r²SCAN predicts that the zinc interstitial in zinc-blende SiGe (an ordered alloy, in its lowest form at each charge) (remark: not checked against measurements) has an elastic dipole P at charge +2, Fermi level at the valence band maximum, with Pij = P δij (positive for expansion of the host) of 7.2 eV. r²SCAN predicts that a substitutional titanium dopant in metallic silver (remark: the same calculation in PBEsol missed its lab check) has a triply degenerate eigenvalue of the elastic dipole tensor (> 0 for dilatation of the crystal) of 0.3 eV. HSE gives Se on Si's site in diamond cubic Si (space group Fd-3m) (in its lowest form at each charge) an isotropic elastic dipole in charge state 0 (positive for lattice expansion) of 2.4 eV. GGA-PBEsol gives nickel-site tin in fluorite-type nickel disilicide (remark: not checked against measurements) a triply degenerate eigenvalue of the elastic dipole tensor (> 0 for dilatation of the crystal) of 26.2 eV. RPBE predicts that a substitutional manganese dopant in nickel (remark: this method missed its lab check) has a triply degenerate eigenvalue of the elastic dipole tensor (> 0 for dilatation of the crystal) of 2.4 eV. r²SCAN gives ruthenium-site molybdenum in B2 ruthenium monoaluminide (space group Pm3̄m, no. 221) (remark: not checked against measurements) a triply degenerate eigenvalue of the elastic dipole tensor (> 0 for dilatation of the crystal) of 5.6 eV. GGA-PBEsol gives a substitutional germanium dopant in aluminium (remark: this method missed its lab check) a triply degenerate eigenvalue of the elastic dipole tensor (> 0 for dilatation of the crystal) of 0.9 eV. GGA-PBEsol gives the tantalum interstitial in germanium (in the lowest form on its migration path) (remark: the same calculation in r2SCAN missed its lab check) an elastic dipole P at charge +2, Fermi level at the valence band maximum, with Pij = P δij (positive for expansion of the host) of 7.6 eV. r²SCAN gives Cu on Ti's site in rock-salt TiN (space group Fm-3m) (remark: not checked against measurements) a triply degenerate eigenvalue of the elastic dipole tensor (> 0 for dilatation of the crystal) of 0.6 eV. GGA-PBEsol predicts that S on Ni's site in B2 NiAl (space group Pm-3m) (remark: not checked against measurements) has a triply degenerate eigenvalue of the elastic dipole tensor (> 0 for dilatation of the crystal) of 7.1 eV. DD-r²SCAN predicts that Sn on As's site in zinc-blende GaAs (space group F-43m) (in its lowest form at each charge) has an elastic dipole P at charge -1, Fermi level at the valence band maximum, with Pij = P δij (positive for expansion of the host) of 6.0 eV. r²SCAN predicts that magnesium-site yttrium in magnesium monoxide (in its lowest form at each charge) (remark: not checked against measurements) has an elastic dipole P at charge +1, Fermi level at the valence band maximum, with Pij = P δij (positive for expansion of the host) of 13.5 eV. RPBE gives a substitutional cobalt dopant in copper (remark: the same calculation in PBEsol missed its lab check) a triply degenerate eigenvalue of the elastic dipole tensor (> 0 for dilatation of the crystal) of -0.7 eV. r²SCAN predicts that zirconium-site molybdenum in rock-salt zirconium(III) nitride (space group Fm3̄m, no. 225) (remark: not checked against measurements) has a triply degenerate eigenvalue of the elastic dipole tensor (> 0 for dilatation of the crystal) of -6.2 eV. r²SCAN gives a substitutional aluminum dopant in cubic diamond (carbon) (in its lowest form at each charge) an elastic dipole P at charge -1, Fermi level at the valence band maximum, with Pij = P δij (positive for expansion of the host) of 29.0 eV. r²SCAN predicts that Pd on Ir's site in fcc Ir (space group Fm-3m) (remark: the same calculation in PBEsol missed its lab check) has a triply degenerate eigenvalue of the elastic dipole tensor (> 0 for dilatation of the crystal) of 1.2 eV. GGA-PBEsol gives the magnesium interstitial in cubic boron monoarsenide (space group F4̄3m, no. 216) (in the lowest form on its migration path) (remark: not checked against measurements) an elastic dipole P at charge +2, Fermi level at the valence band maximum, with Pij = P δij (positive for expansion of the host) of 15.6 eV. GGA-PBEsol predicts that cobalt-site platinum in fluorite-type cobalt disilicide (space group Fm3̄m, no. 225) (remark: not checked against measurements) has a triply degenerate eigenvalue of the elastic dipole tensor (> 0 for dilatation of the crystal) of 10.9 eV. DD-r²SCAN gives the nickel interstitial in 4H-carborundum (in its lowest form at each charge) (remark: not checked against measurements) an isotropic elastic dipole in charge state 0 (positive for lattice expansion) of 12.1 eV. GGA-PBEsol predicts that vanadium (V, which isn't a vacancy) on Au's site in Au (space group Fm-3m) (remark: this method missed its lab check) has a triply degenerate eigenvalue of the elastic dipole tensor (> 0 for dilatation of the crystal) of -2.3 eV. GGA-PBEsol predicts that a substitutional lithium dopant in wolfram (remark: this method missed its lab check) has a triply degenerate eigenvalue of the elastic dipole tensor (> 0 for dilatation of the crystal) of -6.0 eV.